crystal; symmetry; case; theory; remark; isotropic ¹²⁵Te hyperfine coupling a [MHz]; anisotropic ¹²⁵Te hyperfine constant b (A∥ = a + 2b) [MHz]
zinc-blende GaAs; F-43m; Te on As's site next to a vacancy of Ga, charge 0, spin 1, about C3v symmetry, nucleus: Te with 3 Ga at 2.64 Å, part of the defect, 3.68 Å from the atom with the most spin; hybrid DFT (HSE06); "the ground state is unsure; probably depends on the cell's size; rough, as it's sensitive to the k-mesh; the isotropic part lacks core polarization; in a test radical the isotropic part was over 25% off the all-electron value"; 42.3; 2.99
Si; -; complex of a substitutional gold impurity and a substitutional tellurium impurity, charge +1, spin 1, about C3v symmetry, nucleus: Te with 3 Si at 2.57 Å and 1 Au at 2.74 Å, part of the defect, 2.74 Å from the atom with the most spin; hybrid DFT (HSE06); "the ground state is unsure; the isotropic part lacks core polarization; in a test radical the isotropic part was over 25% off the all-electron value"; 74.0; 4.26
cubic In2O3; -; tellurium-on-oxygen substitution, charge +1, spin 1/2, about C1 symmetry, nucleus: Te with 1 O at 2.25 Å and 4 In at 2.55 to 3.06 Å, part of the defect and with the most spin; DD-PBE0 on HSE06 geometries; "this charge is never the stable one; the isotropic part lacks core polarization"; -1681; -401